Simulation summary

TASK run on near-interfacial V_O defect with one H atom added, a-SiO2 on a-InGaZnO4, model #2, 6.6 Å into the a-InGaZnO4 from interface 1 (remark: one site in one model; one charge is only metastable; the glass itself may hold the carrier; the passivant doesn't stay bonded at the defect; the defect moves or rebonds away from this site; an unsure charge correction; its depth differs with its charge; the same calculation in HSE06 missed its lab check) finished: transition level above valence band of amorphous InGaZnO4 (+3/+1) = 2.89 eV
DFT-HSE06 run on N_O near the a-Al2O3/a-InGaZnO4 interface, 2.7 Å into the a-Al2O3 from interface 1 (remark: one site in one model; a metastable level; includes a wider rearrangement of the stack; this method missed its lab check) finished: transition level above valence band of amorphous InGaZnO4 (+3/+2) = 1.51 eV, transition level above valence band of amorphous InGaZnO4 (+2/+1) = 2.15 eV, transition level above valence band of amorphous InGaZnO4 (+1/0) = 1.91 eV, transition level above valence band of amorphous InGaZnO4 (0/-1) = 1.31 eV